Calculated properties

ZrMoN₂ (P6̄m2), +1% [11̄00] uniaxial strain | LDA | average volume per atom: 10.5 Å³ per atom
LaNbO₃ (Pm3̄m) | vdW-DF-cx | bulk elastic modulus: 199 GPa
Li₄AsH (I4₁/a) | PET-MAD-S 1.6 (machine-learned potential) | polycrystalline shear modulus in the Voigt-Reuss-Hill approximation: 15.00 GPa | Hill-averaged Young's modulus: 38.06 GPa | C11: 37.67 GPa | C12: 21.00 GPa | C13: 15.84 GPa | C33: 72.32 GPa
ordered Sc₀.₂₅In₀.₇₅N (Pm3̄m) | PET-OMat-S (machine-learned potential) | bulk elastic modulus: 164 GPa
ordered KTa₀.₅Nb₀.₅O₃ (P4mm), -0.8% isotropic strain within the (001) plane | PBE | lattice parameter a: 3.979 Å | c lattice constant: 8.317 Å | ρ: 5.649 g/cm^3 | average nearest-neighbor distance: 2.106 Å | minimum distance from O to its nearest neighbors: 1.863 Å | longest O–X distance (X = first-shell neighbor): 1.998 Å
Cr₂AlBi (P2₁), +2% isotropic strain within the (001) plane | LDA | lattice parameter a: 5.020 Å | lattice parameter b: 5.156 Å | c lattice constant: 4.845 Å | ρ: 9.006 g/cm^3 | average nearest-neighbor distance: 2.533 Å | minimum distance from Bi to its nearest neighbors: 2.597 Å
Mo2CoAl (F-43m), on the lattice of Cr2CoAl | PBE | mean magnitude of the group velocity on the Fermi surface: 3.162 10⁵ m/s | maximum atom-resolved spin moment: 0.000 μ_B
ordered Ge₀.₈₇₅Si₀.₁₂₅C (P3m1), +1.6% isotropic strain within the (0001) plane | rev-vdW-DF2 | near-Fermi-level density of states (DOS, window half-width ≈ 0.4 eV): 0.173 states/eV per atom | strain-induced change in total energy: 6.484 meV atom⁻¹ | mean biaxial stress (tension positive): 4.938 GPa
divanadium nitride (V₂N) (R3̄m) | r2SCAN | average volume per atom: 10.5 Å³ per atom
AuCu3-type YSn3 (Pm-3m) | LDA | mean magnitude of the group velocity on the Fermi surface: 7.686 10⁵ m/s | polycrystalline shear modulus in the Voigt-Reuss-Hill approximation: 22.13 GPa | Hill-averaged Young's modulus: 59.99 GPa | C11: 84.88 GPa | C12: 61.27 GPa | C44: 33.66 GPa
PtCuSn2 (P-3m1), -0.8% biaxial strain in the (0001) plane | PET-OMAD-S (machine-learned potential) | average volume per atom: 19.1 Å³ per atom
ordered PbZr₀.₅Hf₀.₅O₃ (P4/mmm), cell parameters taken from Pb₂ZrTiO₆ | LDA | average nearest-neighbor distance: 2.164 Å | ⟨d⟩ from the Hf site to its 6 NNs: 2.001 Å